FeRhPtAl (Pmmm) | PBE | DOS within ~0.2 eV of EF 0.750 states/eV per atom | average electron speed at the Fermi level 2.980 10⁵ m/s | spin polarisation in the vicinity of the Fermi level -67.62 % | max. atomic spin moment ms 3.006 Bohr magnetons
orthorhombic Nb2Ru4CuAl3 (Amm2, No. 38), under biaxial strain of -1.6% in the (010) plane | LDA | volume 13.7 Å³/atom
AlInO3 (R3c) | MACE-MPA-0 (machine-learned potential) | Voigt–Reuss–Hill shear modulus 91.26 GPa | E_Hill 231.6 GPa | C11 344.3 GPa | C12 148.3 GPa | C13 84.71 GPa | C33 231.5 GPa
tetragonal BST50 (I4mm, No. 107) | PBE (remark: without LO-TO splitting) | highest phonon wavenumber at q = 0 (without LO–TO splitting) 768 cm-1
Pb2Ge5Si5 (P3m1), -1.6% biaxial strain in the (0001) plane | r²SCAN | volume 23.7 Å³/atom
NiO, sheet, -1% biaxial strain in its plane | PW91 | work function 4.95 eV
TaWMo3As5 (P3m1) | LDA | volume 15.9 Å³/atom
tetragonal Ca3RuMnO7 (I4mm, No. 107) | PBE+U | formation enthalpy -2.51 eV per atom
tetragonal SrPbTi2O6 (I4mm, No. 107) | PBE+U (remark: doubtful) | hole effective mass (harmonic mean over directions) 1.021 m_e
VCrSe2 (C2/m), +1% biaxial strain in the (001) plane | PBEsol | net spin moment 0.00 Bohr magnetons per atom
1T-tin diselenide (P-3m1, No. 164), +2.25% shear deformation between [11-20] and [1-100] | LDA (remark: doubtful: the gap is so narrow that the bands may be crossed or inverted) | calculated smallest valence-to-conduction band gap at the same k-point 0.627 eV [measured: unstrained SnSe2 (CdI2 type (C6), P-3m1): smallest direct gap = 1.62 eV (direct transition, optical absorption)]
tetragonal Yb2SO (P4/mmm, No. 123) | MACE-MPA-0+D3(BJ) (machine-learned potential) | bulk modulus B0 108 GPa
gallium selenide, nanosheet | PBEsol | electron affinity χ 3.74 eV
cubic sodium tungstate | PBEsol | min. optical phonon freq. at Γ (imag. as negative) 89.99 cm-1
tetragonal ScGaAlN3 (I4mm, No. 107), under biaxial strain of -3% in the (001) plane | LDA (remark: doubtful) | effective mass of electrons 0.17 m_e
trigonal W2SeTe3 (P3m1, No. 156) | PBEsol | calculated smallest valence-to-conduction band gap at the same k-point 0.884 eV
tetragonal HfZrGe2O8 (P-4m2, No. 115) | SevenNet-0 (machine-learned potential) | volume 11.0 Å³/atom
orthorhombic CrTiZrN3 (Imm2, No. 44), under biaxial strain of +0.5% in the (001) plane | MACE-MPA-0 (machine-learned potential) | volume 10.2 Å³/atom
MoV3Se8 (C2/m) | TPSS (remark: doubtful: it includes the strain energy of another functional's geometry) | formation enthalpy -0.55 eV per atom
tetragonal SRO (I4/mcm, No. 140) | PBE (remark: without LO-TO splitting) | highest phonon wavenumber at q = 0 (without LO–TO splitting) 624 cm-1
MoAg (Cmmm), +1% uniaxial strain along [001] | PBE (remark: doubtful) | average electron speed at the Fermi level 4.991 10⁵ m/s
auricupride (AuCu3), under biaxial strain of -0.8% in the (001) plane | PET-OMat-S (machine-learned potential) | strain energy 0.686 meV per atom | mean in-plane stress σ∥ (positive = tensile) -1.051 GPa
hexagonal LaPt3B (P6/mmm, No. 191), under biaxial strain of -0.8% in the (0001) plane | r²SCAN | lattice parameter a 5.408 Å | c lattice constant 6.915 Å | crystal density 13.94 g/cm^3 | mean distance to the closest neighbouring atom 2.423 Å | shortest Pt nearest-neighbour distance 2.228 Å | distance from platinum to the furthest atom in its first coordination sphere 2.228 Å
CrO3 (Ama2), +1% uniaxial strain along [100] | r²SCAN (remark: doubtful) | effective mass of electrons 7.82 m_e